DFT results

1. monoclinic ZrHf2S6 (space group Cm), uniaxial ε_[100] = +2%, ε_⊥ = 0: SOGGA energy relative to the unstrained cell 3.264 meV/atom, uniaxial stress, positive in tension 2.524 GPa
2. monoclinic VCa2AsO7 (space group Cm), uniaxial ε_[100] = +1%, ε_⊥ = 0: HSE06+BSE binding energy of the lowest direct exciton 2.584 eV, energy of the lowest bright exciton 3.432 eV, refractive index at 589 nm with excitons 1.870
3. orthorhombic ordered KBr0.25Cl0.75 (space group Imm2): PBEsol formation energy -1.91 eV per atom
4. tetragonal GaNi8 (space group I4/mmm): PBEsol (remark: without LO-TO splitting) highest zone-center phonon 276 cm⁻¹